DFT results

YRhAl5 in P4/mmm, #123 by PET-OMat-S (machine-learned potential) -> formation energy -0.62 eV/atom
Si2GeC2 in Cm, #8 by DFT-LDA -> formation energy 0.13 eV/atom
CuPtF6 in R-3 by r²SCAN+rVV10 (remark: doubtful: it includes the strain energy of another functional's geometry) -> formation energy -1.65 eV/atom
TaPt4 in I4/m, #87 by GGA-PBEsol -> formation energy -0.57 eV/atom
ScAgTiSe4 in Imma, #74 by TM (remark: doubtful: it includes the strain energy of another functional's geometry) -> formation energy -1.07 eV/atom
SnSi6C7 in R3, #146 by DFT-LDA -> formation energy -0.09 eV/atom
Ge3Si6C in R3m, #160 by HSE (remark: doubtful: it includes the strain energy of another functional's geometry) -> formation energy 0.25 eV/atom
PdPt2Ge4 in P2/m by GGA-PBEsol -> formation energy -0.39 eV/atom
Co2Ni3Pt5Cu6 in P1, #1 by GGA-PBEsol -> formation energy -0.02 eV/atom
Ca2ZrSnP2N2 in P2/m by HSE (remark: doubtful: it includes the strain energy of another functional's geometry) -> formation energy -0.62 eV/atom
Sr2Y2Au2Se3S3 in Pm, #6 by SCAN (remark: doubtful: it includes the strain energy of another functional's geometry) -> formation energy -1.71 eV/atom
BeNa2SnSe4 in I-42m, #121 by PET-OMAD-S (machine-learned potential) -> formation energy -0.69 eV/atom
Sn2S2TeSe in Pmc2_1, #26 by r²SCAN+D3(BJ) -> formation energy -0.40 eV/atom
Sc4ZrN4 in I4/m, #87 by r²SCAN -> formation energy -1.91 eV/atom
BeHg2PbS4 in P-42m by MACE-MPA-0 (machine-learned potential) -> formation energy -0.33 eV/atom
hexagonal lanthanum chloride in P6_3/m, #176 by MS0 -> formation energy -2.61 eV/atom [measured: formation enthalpy -253.1 kcal/mol (298 K)]